DFT results

Compound  Space group  Theory  Calculated minimum direct band gap [eV]
cubic GeTe  Fm-3m  HSE03  0.267